Calculated properties

We ran ωB97X-D3(BJ) on the product complex of the gas-phase protolysis Mo((CH3)3CN)2(N(CH3)2)2 + HI → Mo((CH3)3CN)2(N(CH3)2)I + HN(CH3)2 (singlet) and found that its H–N separation for the bond created by the reaction is 1.02 angstrom and its H-N Mayer bond order (bond formed by the reaction) is 0.92. We ran r2SCAN on r2SCAN+rVV10 geometries on a C atom (bonded to 2 H, N and C; one of 2 alike) of intact adsorbed HNEt2 on amorphous HfO2 surface with OH at an areal density of 6.7 nm⁻² (0.84 nm⁻² coverage) (remark: one small patch, and a learned potential made the glass) and found that its Bader charge on C in the ground state is 0.34 e, its C Bader charge (core-hole state, incl. hole charge) is -0.79 e and its screening electrons gained by the adsorbate with the core hole (Bader count, which overstates charge transfer) is 0.12. We ran DFT (r2SCAN) on Zr segregated to the coincidence interface between Mo(110) and body-centered cubic Ta(110) (one impurity atom per 0.63 nm², near-coincidence match of 9:8 surface cells, in-plane rotation 19.5°, misfit accommodated by straining the tantalum 1.1% and 1.1%) (remark: not checked against measurements; an idealized interface, with no sites tried inside the Ta; an atom of the conductor has entered the other material) and found that its E_seg^FS (solute on the Ta fracture surface vs. substitutional in bulk Mo, negative if bound) is 0.54 eV. We ran r2SCAN on HSE06 geometries on an As-on-Si substitution complexed with a Mg-on-Si substitution in 4H-SiC (4H polytype, charge 0, spin 1/2, on the quasi-cubic site of Si and the quasi-cubic site of Si, about C1 symmetry, nucleus: C with 4 Si at 1.88 to 1.90 Å, 2.87 Å from the atom with the most spin, the lower in isotropic coupling's size of 2 such) (remark: in a test radical the isotropic part was over 25% off the all-electron value) and found that its carbon-13 contact hyperfine coupling is 19.1 MHz and its dipolar part of the ¹³C hyperfine interaction, (A∥ − A_iso)/2 is 7.00 MHz. We ran r2SCAN+rVV10 on polar o-ZrO2 co-doped with cation-site V (12.5%) and anion-site N (6.25%) (zero stress, single Zr28V4O60N4 SQS cell, homogeneous polarization switching with polar and spacer layers interchanged) (remark: this method missed its lab check; the polar phase is strongly distorted; a more distorted form of the stress-free polar phase is lower; real films switch at far lower fields) and found that its Ec (intrinsic, max. path slope, forward) is 6.7 MV/cm and its intrinsic switching field from the maximum slope of the energy path, backward is 0.7 MV/cm. When a shorted capacitor of polar (Pca21) ZrO2 (001) between W(110) electrodes (10 cation planes thick, bcc W strained to fit the film, abrupt single-domain model, polarization counted from cubic fluorite, at the interface that the polarization points toward) is calculated with r2SCAN+rVV10 (remark: not checked against measurements), the areal density of O(film)–W(electrode) contacts is 8.8 per nm², the minimum distance between O in the film and W in the electrode is 2.01 angstrom, the mean contact distance d(O_film–W_electrode) is 2.08 angstrom, the areal density of Zr(film)–W(electrode) contacts is 28.8 per nm², the minimum distance between Zr in the film and W in the electrode is 2.84 angstrom and the mean contact distance d(Zr_film–W_electrode) is 3.26 angstrom. We ran DFT (r2SCAN) on interstitial Ir in amorphous Zr2Al2O7 (charge state +2, ground-state site in each structural model, averaged over models) (remark: a learned potential made the glass) and found that its net atomic charge of Ir from Bader analysis is 0.93 e and its net spin moment is 1 μB. We ran HSE06-D3(BJ)//r2SCAN+rVV10 with a ωB97M-V cluster correction on the etch step (*Ge)(*GeH)2Ge• + CF4(g) → (*Ge)(*GeH)2GeF + CF3(g) (the dangling bond taking F from CF4) on H/Ge(110) at a coverage of one H on every top-layer Ge atom (1.36 nm² supercell) (remark: r2SCAN+rVV10 missed its lab check on barriers; semilocal DFT tends to lower or remove radicals' barriers) and found that its ΔE‡ relative to the adsorbed reactants is 1.93 eV, its ΔETS vs. isolated reactants is 1.81 eV, its reverse activation energy relative to the adsorbed products is 1.18 eV and its largest forward energy span between any two states of the reaction profile, including desorption is 1.93 eV. When the surface step chd* → cyclo[CH2CHCHCHCHCH]* + H* on the Mo(110) surface carrying 5.3 preadsorbed Br per nm² (1.12 nm² cell, chd: 1,3-cyclohexadiene) is calculated with harmonic transition-state theory on optB88-vdW//rev-vdW-DF2 (remark: the same calculation in rev-vdW-DF2 missed its lab check on clean surfaces' barriers; the layer rearranges into a higher form than its reference, and a lower one may exist; may be too fast, as any rise to the separated fragments isn't counted), the log10(kf/s⁻¹) at 200 °C is 11.2, the log10(kf/s⁻¹) at 300 °C is 11.6 and the log10(kf/s⁻¹) at 400 °C is 11.9. We ran DFT-PBEsol on wurtzite AlN with Mg on 8.33% of the cation sites and Ti on 8.33% of the cation sites ((0001) film at +2% biaxial strain, one quasi-random Al40Mg4Ti4N48 cell, uniform polarization reversal through the layered hexagonal structure) (remark: the same calculation in r2SCAN+rVV10 missed its lab check; real films switch at far lower fields) and found that its Ec (intrinsic, max. path slope, forward) is 17.5 MV/cm and its intrinsic switching field from the maximum slope of the energy path, backward is 16.5 MV/cm. When a surface O atom (bonded to H and 2 Sn; level with the adsorbate-free surface's top heavy atom) beside reacted acetic acid (split into C2H3O2 (on Sn) and H (on O)) on bare rutile SnO2(110) (coverage 0.78 per nm²) is calculated with PBEsol ΔSCF on r2SCAN+rVV10 geometries (remark: its lab check passed, but had no case like this; other products may be lower), the BE(O 1s) relative to E_vac of the surface prior to adsorption (single-line experimental calibration) is 538.53 eV and the O 1s chemical shift referenced to the substrate's own O 1s line is 1.70 eV. We ran harmonic transition-state theory on RPBE//rev-vdW-DF2 on the reaction SiH3CH3* → CH3* + SiH3* on Ru/Si-terminated CsCl-type RuSi(110) precovered with 7.2 Cl per nm² (0.97 nm² cell) (remark: the barrier may be too high, as the path starts above the reactants' lowest state; the surface itself rearranges; the layer rearranges into a higher form than its reference, and a lower one may exist) and found that its log10 of the reactive sticking coefficient at 300 °C, neglecting site blocking by the layer is -22.4. When one Br atom on free-standing graphene with a divacancy rebuilt as three pentagons and three heptagons is calculated with transition-state theory on RPBE-D3(0) on r2SCAN+rVV10 geometries (remark: not checked against measurements; bonds of the sheet break open; the atom probably desorbs more easily than it passes; rough, by a factor of ten or more; no tunnelling), the lg(k_cross/s⁻¹) for the barrier through the sheet (from the landing site, 25 °C) is -135.8 and the lg(k_cross/s⁻¹) for the barrier through the sheet (from the landing site, 400 °C) is -53.8. We ran HSE06 ΔSCF on r2SCAN geometries on an O atom (neighbours Ga at 1.83 Å (which has 5 O), Ga at 1.93 Å (6 O), Zn at 2.10 Å (4 O), Ga at 2.12 Å (5 O); 3.88 Å from the defect) at an O vacancy (charge +2; the missing O was bonded to 1 In, 1 Ga and 1 Zn; nearest metals Zn at 2.2 Å, In at 2.4 Å, Ga at 2.7 Å, Ga at 3.2 Å and Ga at 3.8 Å) in amorphous phase of In-Ga-Zn-O with 1:4:1 cation stoichiometry (remark: not checked against measurements; a learned potential made the glass; without the cell's charged background, about 0.2 eV higher per unit of positive charge) and found that its O 1s core-level shift (CLS) from the mean O binding energy in the pristine film is 0.70 eV. We ran harmonic transition-state theory on RPBE//rev-vdW-DF2 on SiCl3F(ads) → SiCl2F(ads) + Cl(ads) on C54-TiSi2(131) (Si/Ti termination, a < b < c) and found that its log10 of the reverse rate constant in s⁻¹ at 300 °C, per site at unit coverages is -9.2 and its log10 of the probability of reaction per surface impingement from the gas at 300 °C is -8.3. We ran DFT (r2SCAN) on the P-4m2 phase of InAlP2 in which beryllium substitutes for 12.5% of the indium atoms (1.4×10²¹ dopants per cm³) (ordered-alloy model, periodic arrangement of neutral dopant atoms, cell size and shape as in the undoped r2SCAN bulk) (remark: the same calculation in HSE06 missed its lab check) and found that its SOC-induced change in optical effective mass (undoped host, rigid bands, same hole concentration) is 4 %. We ran hybrid DFT (HSE06) on a Sr-on-La substitution in hexagonal La2O3 (P-3m1) (net spin moment: 1 μB for charge 0, 0 μB for charge -1) (remark: the same atoms are lower as another defect; such values missed their lab check) and found that its effective phonon energy ħΩ in charge state 0, along the 0/-1 configuration coordinate is 20 meV, its lattice relaxation energy in charge state -1, starting from the relaxed structure of charge state 0 is 1.07 eV, its dimensionless Huang–Rhys coupling constant S for the defect relaxing in charge state -1 from its charge 0 geometry is 39, its effective phonon energy ħΩ in charge state -1, along the 0/-1 configuration coordinate is 22 meV and its spectral width of the emission at T = 0 K (e⁻ capture, initial q = 0) is 0.45 eV. We ran HSE06-D3(BJ)//r2SCAN+rVV10 on the reaction Hf(hfac)3* + F* → Hf vacancy + HfF(hfac)3(g) at a top Hf atom (originally bonded to 6 F) on HfF4(-111) (1.78 nm² cell) (remark: not checked against measurements; a state may be metastable) and found that its ΔE_des of the etch product is 2.46 eV. We ran PBEsol ΔSCF on r2SCAN+rVV10 geometries on an F atom (in C5HF6O2; bonded to C, and to Y of the surface) of reacted hexafluoroacetylacetone (enol) (split into C5HF6O2 (on Y) and H (on O)) on fluorinated (111) face of bixbyite-structured Y2O3 carrying 3.1 bridging fluorine atoms per square nanometer (0.52 nm⁻² coverage) (remark: its lab check passed, but had no case like this; other products may be lower) and found that its BE(F 1s) relative to E_vac of the surface prior to adsorption (single-line experimental calibration) is 693.20 eV. When gaseous CuCp(SMe2) (name: (cyclopentadienyl)(dimethyl sulfide)copper) is calculated with binary-encounter-Bethe (BEB) theory on G0W0 levels//ωB97X-D3(BJ) (remark: not checked against measurements), the electron-impact total ionization cross section (TICS) at 50 eV is 24.3 Å², the electron-impact total ionization cross section (TICS) at 70 eV is 26.0 Å², the electron-impact total ionization cross section (TICS) at 100 eV is 25.8 Å², the electron-impact total ionization cross section (TICS) at 200 eV is 21.3 Å², the electron-impact total ionization cross section (TICS) at 500 eV is 13.2 Å² and the electron-impact total ionization cross section (TICS) at 1000 eV is 8.22 Å². When an O atom (neighbours Ga at 1.85 Å (which has 4 O), Zn at 1.99 Å (4 O), In at 2.07 Å (4 O); 2.1 Å from the defect) at an O vacancy (charge +2; the missing O was bonded to 2 In and 1 Zn; nearest metals In at 2.5 Å, In at 2.5 Å, Zn at 2.6 Å, Ga at 2.7 Å and Ga at 3.4 Å) in amorphous phase of In-Ga-Zn-O with 2:1:1 cation stoichiometry (broadening = 1 eV, energy calibrated to expt. ZnO peak) is calculated with r2SCAN with half a core hole (remark: not checked against measurements; a learned potential made the glass), the peak absorption cross section at the oxygen K edge (1st peak out of 3) is 1.26 Mb, the O K-edge XAS peak cross-section (peak 2 of 3) is 0.57 Mb and the O K-edge NEXAFS cross section at the 3rd of 3 maxima is 0.58 Mb. We ran HSE06 on r2SCAN geometries on a Zn atom (with a share of the trapped electrons; neighbours O at 1.95, 2.01 and 2.09 Å; nearest metal Ga at 2.54 Å; 1.67 Å from the defect) at an O vacancy with one H 2.1 Å away (charge -1; as H on metal; the missing O was bonded to 1 Ga and 2 Zn; the metals nearest to the vacant site are Ga at 1.4 Å, Zn at 1.7 Å, Zn at 1.7 Å, Zn at 2.9 Å and Ga at 3.2 Å) in a-Ga-Zn-O (cation ratio Ga:Zn = 1:5) (remark: such values missed their lab check; a learned potential made the glass; metals trap two of the electrons, and in HSE06 such forms are almost never as stable as charge +1) and found that its ⁶⁷Zn C_Q is -16.4 MHz and its quadrupole asymmetry parameter η is 0.81. We ran DD-RSH-CAM on a Re-on-Li substitution in ferroelectric LiNbO3 (R3c) (remark: spin-orbit coupling matters here, and is left out; less sure for a partly filled d or f shell) and found that its (3+/2+) thermodynamic transition level above the valence band edge is 4.60 eV, its (3+/2+) thermodynamic transition level below the conduction band edge is 1.59 eV, its (2+/0) thermodynamic transition level above the valence band edge is 4.87 eV and its (2+/0) thermodynamic transition level below the conduction band edge is 1.32 eV. We ran hybrid DFT (HSE06) on a Hf-on-Al substitution complexed with H at an interstitial site in θ-Al2O3 (ground-state structure at each charge state q) (remark: the pair may not be bound; not checked against measurements) and found that its formation energy relative to the unstrained crystal at -1.5% hydrostatic volume strain, charge +2, Fermi energy at the valence band edge is 281 meV, its formation energy relative to the unstrained crystal at +1.5% hydrostatic volume strain, charge +2, Fermi energy at the valence band edge is -276 meV, its strain-induced shift in formation energy under -2% in-plane biaxial strain on (001), q = +2, EF = E_VBM is 560 meV, its strain-induced shift in formation energy under +2% in-plane biaxial strain on (001), q = +2, EF = E_VBM is -571 meV, its ΔEf (q = +2, EF = E_VBM) at -1% strain under uniaxial stress along [100] is 71 meV and its ΔEf (q = +2, EF = E_VBM) at +1% strain under uniaxial stress along [100] is -73 meV. We ran r2SCAN+rVV10//rev-vdW-DF2 on Al(EtCp)(CH3)2 adsorbed on Al/Ru-terminated RuAl(110) (remark: the same calculation in rev-vdW-DF2 missed its lab check on binding energies; an adsorbate's ring lies on the surface, and has nearly left its metal; the slab's lower magnetic state isn't used) and found that its free energy of adsorption with harmonic vibrational contributions at 200 °C and 10 Pa is -1.91 eV, its free energy of adsorption with harmonic vibrational contributions at 300 °C and 10 Pa is -1.56 eV and its free energy of adsorption with harmonic vibrational contributions at 400 °C and 10 Pa is -1.21 eV. When gaseous Ta(NtBu)(NMe2)3 (name: (tert-butylimido)tris(dimethylamido)tantalum) is calculated with G0W0@ωB97X-D3(BJ)//ωB97X-D3(BJ) (remark: not checked against measurements), the EB of occupied level 1 (numbered from the HOMO, degenerate levels grouped) is 7.6 eV, the EB of occupied level 2 (numbered from the HOMO, degenerate levels grouped) is 8.2 eV, the EB of occupied level 3 (numbered from the HOMO, degenerate levels grouped) is 8.9 eV, the EB of occupied level 4 (numbered from the HOMO, degenerate levels grouped) is 11.3 eV, the EB of occupied level 5 (numbered from the HOMO, degenerate levels grouped) is 11.7 eV and the EB of occupied level 6 (numbered from the HOMO, degenerate levels grouped) is 11.8 eV. When a Be-on-Bi substitution in BiSbTe3 (P2/m) (ordered phase of the alloy, optimal growth conditions for incorporation, chemical potentials of -0.92 eV (Be) and -0.67 eV (Bi) relative to their elemental references) is calculated with r2SCAN+rVV10 with HSE06 band edges (remark: an unsure finite-size correction; not checked against measurements), the E_f(q = +1, EF = E_VBM) is 1.45 eV, the E_f(q = -1, EF = E_VBM) is 0.97 eV and the defect formation energy E^f for a mid-gap Fermi level is 0.67 eV. When Ag on Ga's site in wurtzite GaN (P63mc) (charge 0, spin 1, about Cs symmetry, nucleus: Ga with 4 N at 1.92 to 1.95 Å, 3.85 Å from the atom with the most spin, mean of 2 alike) is calculated with r2SCAN on HSE06 geometries, the e²qQ/h for ⁶⁹Ga is -8.02 MHz and the Voronoi spin population of the atom is 0.004 electrons. When a Pd-on-Zr substitution in ZrB2 (P6/mmm) is calculated with RPBE on r2SCAN geometries (remark: not checked against measurements; may not be converged with the cell's size), the heat of solution of palladium (references: bulk Pd and bulk Zr) is 4.80 eV. We ran r2SCAN ΔSCF on an O atom (neighbours Ga at 1.82 Å (which has 4 O), Ga at 1.89 Å (4 O), Zn at 2.00 Å (4 O)) in amorphous Ga-Zn oxide (Ga:Zn = 1:2) (defect-free, quenched sample 5) (remark: not checked against measurements; a learned potential made the glass) and found that its O 1s core-level shift (CLS) from the mean O binding energy in the pristine film is 0.27 eV. When a Si-on-Hf substitution complexed with a W-on-Hf substitution in HfZrO4 (Pc) (atomically ordered alloy, global-minimum geometry for each charge state q) is calculated with DD-r2SCAN (remark: the supercell may bias an open shell's anisotropy; not checked against measurements), the P_min (q = 0), lowest principal value of the elastic dipole tensor Pij (P > 0 for expansion) is -10.1 eV, the second-largest principal component of the elastic dipole tensor for charge state 0 (positive if the defect expands the lattice) is 0.0 eV and the maximum eigenvalue of the elastic dipole tensor Pij for q = 0 (positive = expansive) is 8.2 eV. When a Li-on-Ga substitution complexed with a Li-on-Ga substitution in β-Ga2O3 (q = -1, S = 1/2, 4-fold and 4-fold coordinated Ga sites with mean O–Ga distances of 1.84 and 1.84 Å, approximate C2 symmetry) is calculated with r2SCAN on HSE06 geometries, the net spin magnetization summed over all Ga sites is -0.02 electrons, the net spin magnetization summed over all Li sites is -0.01 electrons and the net spin magnetization summed over all O sites is 1.02 electrons.